Computed values

formula & space group & case & method & remark & result & experiment \\
\hline
LuRhSn & P31m & Pt incorporated on the Rh sublattice (next to 6 Lu and 3 Sn), 1-in-9 replacement & PET-MAD-S 1.6 (machine-learned potential) & - & substitution energy -0.7 eV & - \\
Au$_3$Cu$_2$ (001) surface & C2/m & t$_{film}$ = 8.9 Å & HSE03+SOC & doubtful: the k-mesh, or the interpolation on it, may be too coarse & density of states within about 0.2 eV of the Fermi level 0.224 states/eV per atom & - \\
α″-Fe$_8$N (101) surface & - & t$_{film}$ = 12.4 Å & HISS & - & net moment 2.6 μB/atom & - \\
ordered PtS$_{0.4}$Se$_{0.6}$Te & P3m1 & Bi incorporated on the Te sublattice (site 4 of 5), 1-in-15 replacement & OFR2 & - & density of states within about 0.4 eV of the Fermi level 0.318 states/eV per atom & - \\
In$_3$Ga$_3$As$_4$Sb$_2$ & Pmm2 & neutral In vacancy defect (site 2 of 3), 24-atom host supercell & HSE06 hybrid DFT & - & calculated widest gap near the Fermi level 0.224 eV; calculated gap between filled and empty levels 0.000 eV & - \\
Pb$_3$S$_2$Se (010) surface & P2$_1$/m & t$_{film}$ = 6.3 Å & TASK & - & electron affinity 3.0 eV & - \\
Ti$_2$AlN & R3m & neutral Ti vacancy defect (site 2 of 2), 28-atom host supercell & DFT-LDA & - & density of states within about 0.4 eV of the Fermi level 0.477 states/eV per atom & - \\
TaW3 & Immm & - & GGA-PBEsol & - & lowest optical phonon at the zone centre (negative if imaginary) 147.2 cm⁻¹ & - \\
ZnO (100) surface & Pnma & t$_{film}$ = 8.5 Å & r2SCAN+D3(BJ)-ATM & - & ionization energy 6.1 eV & ZnO (P63mc): ionisation energy = 7.92 eV \\
Zr$_2$TiN$_2$ & C2/m & - & r2SCAN+D3(BJ) & - & energy of formation -1.7 eV/atom & - \\
Nb$_6$FeRh & Pm$\bar{3}$ & neutral Nb on the Rh site, 32-atom supercell, referenced to the pure elements & OFR2 & doubtful: it includes the strain energy of another functional's geometry & defect formation energy 1.6 eV & - \\
ordered MoAs$_{0.5}$P$_{0.5}$ & P$\bar{6}$m2 & Mn incorporated on the Mo sublattice, 1-in-18 replacement & r2SCAN meta-GGA & - & density of states within about 0.4 eV of the Fermi level 0.426 states/eV per atom; spin polarisation near the Fermi level -6.53 %; net spin moment of the cell 2.839 μB; largest spin moment on one atom 3.225 μB & - \\
VSiSb & P4/nmm & neutral Si on the Sb site, 24-atom host supercell & HSE06 hybrid DFT & - & density of states within about 0.4 eV of the Fermi level 0.233 states/eV per atom & - \\
β-MgMoO$_4$ & - & Ta incorporated on the Mg sublattice (site 2 of 2), 1-in-4 replacement & BLYP & doubtful: the moment doesn't fit the electron count, so bands are partly filled on this k-mesh & net spin moment of the cell 1.964 μB; largest spin moment on one atom 0.615 μB & - \\
CdTiTeO$_6$ (11$\bar{2}$0) surface & P312 & t$_{film}$ = 7.7 Å & HSEsol & doubtful: it includes the strain energy of another functional's geometry & surface energy 1.3 J/m2 & - \\
Y2Pd6Si & R-3m & - & r2SCAN meta-GGA & - & energy of formation -0.9 eV/atom & - \\
Ta2PdS6 & C2/m & Zr substituting for Ta, 1 in 6 & r2SCAN+D3(BJ) & - & lattice constant a 11.90 Å; lattice constant b 3.282 Å; lattice constant c 10.01 Å; mean distance from the doped site to its 7 nearest neighbours 2.589 Å; change in volume per atom 1.090 % & - \\
ordered PbS$_{0.375}$Se$_{0.125}$Te$_{0.5}$ & R$\bar{3}$m & neutral Pb vacancy defect (next to 3 S and 3 Te), 32-atom supercell, referenced to the pure elements & DFT-LDA & doubtful: it includes the strain energy of another functional's geometry & defect formation energy 2.5 eV & - \\
YScO$_4$ (010) surface & Cm & t$_{film}$ = 3.5 Å & vdW-DF3-opt1 & - & electron affinity 2.4 eV & - \\
AlB2N2P & I-4m2 & (100) surface, 4.5 Å film & r2SCAN+D3(BJ)-ATM & - & work function 4.9 eV & - \\
ordered In$_{0.2}$Ga$_{0.6}$Al$_{0.2}$Sb (010) surface & Cm & t$_{film}$ = 8.8 Å & GAM & - & electron affinity 3.8 eV & - \\
V$_5$Pd$_7$ (110) surface & C2/m & t$_{film}$ = 10.3 Å & GGA-PBEsol & - & density of states within about 0.2 eV of the Fermi level 1.151 states/eV per atom & - \\
ullmannite-type IrSbSe & P213 & - & HSE06 hybrid DFT & - & onset of strong absorption (10 per μm) 2.527 eV; reflectance at 589 nm 38.70 %; refractive index at 589 nm 4.291; refractive index at 193 nm 2.031; extinction coefficient at 193 nm 2.530 & - \\
Co$_3$Pt & I4/mmm & - & GGA-PBEsol & doubtful: it relaxed to a cell whose proportions differ from the given one's by over 8% & density of states within about 0.4 eV of the Fermi level 1.153 states/eV per atom; spin polarisation near the Fermi level -57.02 %; largest spin moment on one atom 1.775 μB & - \\